As6Co2Fe4Li5 in P2, monoclinic, double counting: fixed, bands: pbesol, kelvin: 600 | PBEsol+DMFT at 600 K with a fixed double counting, paramagnetic | charge gap of the paramagnetic DMFT solution 0.0 eV | DMFT mass enhancement 1/Z 2.50 | DMFT Sommerfeld coefficient C_el/T per formula unit 59.9 mJ/(mol K²) | maximum single-axis long-lived local moment of the paramagnetic phase from DMFT 1.25 Bohr magnetons | maximum instantaneous local moment along a single axis (DMFT) 2.14 Bohr magnetons
BiVZr2 in I4/mcm, tetragonal, u: 3.9, double counting: fixed, bands: pbesol, kelvin: 600 | PBEsol+DMFT at 600 K with U = 3.9 eV and a fixed double counting, paramagnetic | charge gap of the paramagnetic DMFT solution 0.0 eV | maximum single-axis long-lived local moment of the paramagnetic phase from DMFT 2.21 Bohr magnetons | maximum instantaneous local moment along a single axis (DMFT) 2.81 Bohr magnetons
Al2Cr3Mn in P4mm, tetragonal, double counting: fixed, bands: r2scan, kelvin: 600 | r²SCAN+DMFT at 600 K with a fixed double counting, paramagnetic | charge gap of the paramagnetic DMFT solution 0.0 eV | DMFT mass enhancement 1/Z 1.30 | DMFT Sommerfeld coefficient C_el/T per formula unit 10.0 mJ/(mol K²) | maximum single-axis long-lived local moment of the paramagnetic phase from DMFT 0.20 Bohr magnetons | maximum instantaneous local moment along a single axis (DMFT) 1.94 Bohr magnetons
InNi2Pd4 in Cmmm, orthorhombic, double counting: fixed, bands: pbesol, kelvin: 600 | PBEsol+DMFT at 600 K with a fixed double counting, paramagnetic | charge gap of the paramagnetic DMFT solution 0.0 eV | DMFT mass enhancement 1/Z 2.30 | DMFT Sommerfeld coefficient C_el/T per formula unit 62.8 mJ/(mol K²) | maximum single-axis long-lived local moment of the paramagnetic phase from DMFT 0.58 Bohr magnetons | maximum instantaneous local moment along a single axis (DMFT) 1.06 Bohr magnetons
AcNi2Ge in R-3m | r²SCAN+DMFT at 600 K with a fixed double counting, paramagnetic | charge gap of the paramagnetic DMFT solution 0.0 eV | DMFT mass enhancement 1/Z 1.20 | DMFT Sommerfeld coefficient C_el/T per formula unit 5.5 mJ/(mol K²) | maximum instantaneous local moment along a single axis (DMFT) 0.97 Bohr magnetons | maximum single-axis long-lived local moment of the paramagnetic phase from DMFT 0.05 Bohr magnetons
Bi8FeRh3 in Cm, monoclinic, double counting: fixed, bands: r2scan, kelvin: 600 | r²SCAN+DMFT at 600 K with a fixed double counting, paramagnetic | charge gap of the paramagnetic DMFT solution 0.0 eV | maximum single-axis long-lived local moment of the paramagnetic phase from DMFT 1.40 Bohr magnetons | maximum instantaneous local moment along a single axis (DMFT) 2.06 Bohr magnetons
Al10Co3Fe7 in P2/m, monoclinic, double counting: fixed, bands: r2scan, kelvin: 600 | r²SCAN+DMFT at 600 K with a fixed double counting, paramagnetic | charge gap of the paramagnetic DMFT solution 0.0 eV
AgFePd6 in Fm-3m, cubic, double counting: fixed, bands: r2scan, kelvin: 600 | r²SCAN+DMFT at 600 K with a fixed double counting, paramagnetic | charge gap of the paramagnetic DMFT solution 0.0 eV | maximum single-axis long-lived local moment of the paramagnetic phase from DMFT 3.13 Bohr magnetons | maximum instantaneous local moment along a single axis (DMFT) 3.23 Bohr magnetons
cubic perovskite strontium cobaltite, double counting: following, bands: pbesol, kelvin: 600 | PBEsol+DMFT at 600 K, paramagnetic | charge gap of the paramagnetic DMFT solution 0.0 eV | DMFT persistent local moment 2.07 Bohr magnetons | instantaneous local moment (DFT+DMFT) 2.43 Bohr magnetons
Co2Cu3Y in Pmma, orthorhombic, double counting: fixed, bands: r2scan, kelvin: 600 | r²SCAN+DMFT at 600 K with a fixed double counting, paramagnetic | charge gap of the paramagnetic DMFT solution 0.0 eV | maximum single-axis long-lived local moment of the paramagnetic phase from DMFT 0.53 Bohr magnetons | maximum instantaneous local moment along a single axis (DMFT) 1.45 Bohr magnetons
In7V4Se14 in P3, double counting: fixed, bands: pbesol, kelvin: 600 | PBEsol+DMFT at 600 K with a fixed double counting, paramagnetic | charge gap of the paramagnetic DMFT solution 0.0 eV | DMFT mass enhancement 1/Z 2.30 | DMFT Sommerfeld coefficient C_el/T per formula unit 119.9 mJ/(mol K²) | maximum single-axis long-lived local moment of the paramagnetic phase from DMFT 1.23 Bohr magnetons | maximum instantaneous local moment along a single axis (DMFT) 2.12 Bohr magnetons
ErCrCoSi2 in P4/nmm | PBEsol+DMFT at 600 K with a fixed double counting, paramagnetic (remark: 4f levels left out; 4f moments left out) | charge gap of the paramagnetic DMFT solution 0.0 eV | instantaneous local moment (DFT+DMFT) 3.45 Bohr magnetons | DMFT persistent local moment 3.08 Bohr magnetons
N2NiSr2 in I4/mmm, tetragonal, double counting: following, bands: r2scan, kelvin: 600 | r²SCAN+DMFT at 600 K, paramagnetic | charge gap of the paramagnetic DMFT solution 0.0 eV | maximum single-axis long-lived local moment of the paramagnetic phase from DMFT 0.60 Bohr magnetons | maximum instantaneous local moment along a single axis (DMFT) 1.13 Bohr magnetons
CoHf4Pd5Sn4 in P-42m, tetragonal, double counting: fixed, bands: pbesol, kelvin: 600 | PBEsol+DMFT at 600 K with a fixed double counting, paramagnetic | charge gap of the paramagnetic DMFT solution 0.0 eV | DMFT mass enhancement 1/Z 2.56 | DMFT Sommerfeld coefficient C_el/T per formula unit 41.5 mJ/(mol K²) | maximum single-axis long-lived local moment of the paramagnetic phase from DMFT 1.18 Bohr magnetons | maximum instantaneous local moment along a single axis (DMFT) 1.64 Bohr magnetons
K2Se8Ti5 in P2/m, monoclinic, double counting: fixed, bands: r2scan, kelvin: 600 | r²SCAN+DMFT at 600 K with a fixed double counting, paramagnetic | charge gap of the paramagnetic DMFT solution 0.0 eV | maximum single-axis long-lived local moment of the paramagnetic phase from DMFT 0.60 Bohr magnetons | maximum instantaneous local moment along a single axis (DMFT) 1.57 Bohr magnetons
Be2Co2Fe4NbSc3 in Cm, monoclinic, double counting: fixed, bands: pbesol, kelvin: 600 | PBEsol+DMFT at 600 K with a fixed double counting, paramagnetic | charge gap of the paramagnetic DMFT solution 0.0 eV | DMFT mass enhancement 1/Z 2.15 | DMFT Sommerfeld coefficient C_el/T per formula unit 125.6 mJ/(mol K²) | maximum single-axis long-lived local moment of the paramagnetic phase from DMFT 1.01 Bohr magnetons | maximum instantaneous local moment along a single axis (DMFT) 1.99 Bohr magnetons
Co2Pd3Zn4 in I4/mmm, double counting: fixed, bands: r2scan, kelvin: 600 | r²SCAN+DMFT at 600 K with a fixed double counting, paramagnetic | charge gap of the paramagnetic DMFT solution 0.0 eV
CGaMn2 MAX phase, double counting: fixed, bands: pbesol, kelvin: 600 | PBEsol+DMFT at 600 K with a fixed double counting, paramagnetic | charge gap of the paramagnetic DMFT solution 0.0 eV | DMFT mass enhancement 1/Z 4.17 | DMFT Sommerfeld coefficient C_el/T per formula unit 102.3 mJ/(mol K²) | maximum single-axis long-lived local moment of the paramagnetic phase from DMFT 1.64 Bohr magnetons | maximum instantaneous local moment along a single axis (DMFT) 2.46 Bohr magnetons
NbMnB2 in Pnma | PBEsol+DMFT at 600 K with a fixed double counting, paramagnetic | charge gap of the paramagnetic DMFT solution 0.0 eV | DMFT mass enhancement 1/Z 1.65 | DMFT Sommerfeld coefficient C_el/T per formula unit 10.3 mJ/(mol K²) | maximum instantaneous local moment along a single axis (DMFT) 2.06 Bohr magnetons | maximum single-axis long-lived local moment of the paramagnetic phase from DMFT 0.74 Bohr magnetons
Ti6Fe7Zn5 in P-3m1, double counting: fixed, bands: r2scan, kelvin: 600 | r²SCAN+DMFT at 600 K with a fixed double counting, paramagnetic | charge gap of the paramagnetic DMFT solution 0.0 eV | maximum single-axis long-lived local moment of the paramagnetic phase from DMFT 0.71 Bohr magnetons | maximum instantaneous local moment along a single axis (DMFT) 1.92 Bohr magnetons
PdV4 in I4/m, tetragonal, double counting: fixed, bands: pbesol, kelvin: 600 | PBEsol+DMFT at 600 K with a fixed double counting, paramagnetic | charge gap of the paramagnetic DMFT solution 0.0 eV | DMFT mass enhancement 1/Z 1.28 | DMFT Sommerfeld coefficient C_el/T per formula unit 17.8 mJ/(mol K²) | maximum single-axis long-lived local moment of the paramagnetic phase from DMFT 0.26 Bohr magnetons | maximum instantaneous local moment along a single axis (DMFT) 1.90 Bohr magnetons
Cs2NbTe5Ti2 in P-6m2, hexagonal, double counting: fixed, bands: r2scan, kelvin: 600 | r²SCAN+DMFT at 600 K with a fixed double counting, paramagnetic | charge gap of the paramagnetic DMFT solution 0.0 eV | maximum single-axis long-lived local moment of the paramagnetic phase from DMFT 0.91 Bohr magnetons | maximum instantaneous local moment along a single axis (DMFT) 1.78 Bohr magnetons
MgRu6Si5 in Immm | PBEsol+DMFT at 600 K with a fixed double counting, paramagnetic | charge gap of the paramagnetic DMFT solution 0.0 eV | DMFT mass enhancement 1/Z 1.10 | DMFT Sommerfeld coefficient C_el/T per formula unit 6.5 mJ/(mol K²) | maximum instantaneous local moment along a single axis (DMFT) 1.39 Bohr magnetons | maximum single-axis long-lived local moment of the paramagnetic phase from DMFT 0.00 Bohr magnetons
BeMn7Zr4 in P-3m1, trigonal, double counting: fixed, bands: r2scan, kelvin: 600 | r²SCAN+DMFT at 600 K with a fixed double counting, paramagnetic | charge gap of the paramagnetic DMFT solution 0.0 eV | maximum single-axis long-lived local moment of the paramagnetic phase from DMFT 1.32 Bohr magnetons | maximum instantaneous local moment along a single axis (DMFT) 2.48 Bohr magnetons
Cr2GaN in P63/mmc, double counting: following, bands: pbesol, kelvin: 600 | PBEsol+DMFT at 600 K, paramagnetic | charge gap of the paramagnetic DMFT solution 0.0 eV | DMFT persistent local moment 2.09 Bohr magnetons | instantaneous local moment (DFT+DMFT) 2.76 Bohr magnetons
C2Ca2CrHfN2 in P6_3/mmc, hexagonal, double counting: fixed, bands: r2scan, kelvin: 600 | r²SCAN+DMFT at 600 K with a fixed double counting, paramagnetic | charge gap of the paramagnetic DMFT solution 0.0 eV | maximum single-axis long-lived local moment of the paramagnetic phase from DMFT 0.66 Bohr magnetons | maximum instantaneous local moment along a single axis (DMFT) 1.97 Bohr magnetons
Lu3ScV4Ge4 in P4mm, double counting: fixed, bands: r2scan, kelvin: 600 | r²SCAN+DMFT at 600 K with a fixed double counting, paramagnetic | charge gap of the paramagnetic DMFT solution 0.0 eV | DMFT mass enhancement 1/Z 1.40 | DMFT Sommerfeld coefficient C_el/T per formula unit 50.9 mJ/(mol K²) | maximum single-axis long-lived local moment of the paramagnetic phase from DMFT 0.70 Bohr magnetons | maximum instantaneous local moment along a single axis (DMFT) 2.00 Bohr magnetons
HfMn4Ti in F-43m, cubic, double counting: fixed, bands: pbesol, kelvin: 600 | PBEsol+DMFT at 600 K with a fixed double counting, paramagnetic | charge gap of the paramagnetic DMFT solution 0.0 eV | DMFT mass enhancement 1/Z 1.63 | DMFT Sommerfeld coefficient C_el/T per formula unit 43.3 mJ/(mol K²) | maximum single-axis long-lived local moment of the paramagnetic phase from DMFT 0.64 Bohr magnetons | maximum instantaneous local moment along a single axis (DMFT) 2.09 Bohr magnetons
L12 GeNi3 in Pm-3m, cubic | PBEsol+DMFT at 600 K with a fixed double counting, paramagnetic | charge gap of the paramagnetic DMFT solution 0.0 eV | DMFT mass enhancement 1/Z 1.57 | DMFT Sommerfeld coefficient C_el/T per formula unit 7.9 mJ/(mol K²) | maximum instantaneous local moment along a single axis (DMFT) 1.00 Bohr magnetons | maximum single-axis long-lived local moment of the paramagnetic phase from DMFT 0.09 Bohr magnetons
B2Co13Ir4 in Cmmm, orthorhombic, double counting: fixed, bands: r2scan, kelvin: 600 | r²SCAN+DMFT at 600 K with a fixed double counting, paramagnetic | charge gap of the paramagnetic DMFT solution 0.0 eV
Pd7RhSe8 in P-4, double counting: fixed, bands: pbesol, kelvin: 600 | PBEsol+DMFT at 600 K with a fixed double counting, paramagnetic | charge gap of the paramagnetic DMFT solution 0.0 eV | maximum single-axis long-lived local moment of the paramagnetic phase from DMFT 0.84 Bohr magnetons | maximum instantaneous local moment along a single axis (DMFT) 1.32 Bohr magnetons
GaNi2S4Si in I-4, tetragonal, double counting: fixed, bands: pbesol, kelvin: 600 | PBEsol+DMFT at 600 K with a fixed double counting, paramagnetic | charge gap of the paramagnetic DMFT solution 0.0 eV | DMFT mass enhancement 1/Z 2.54 | DMFT Sommerfeld coefficient C_el/T per formula unit 66.4 mJ/(mol K²) | maximum single-axis long-lived local moment of the paramagnetic phase from DMFT 0.50 Bohr magnetons | maximum instantaneous local moment along a single axis (DMFT) 0.98 Bohr magnetons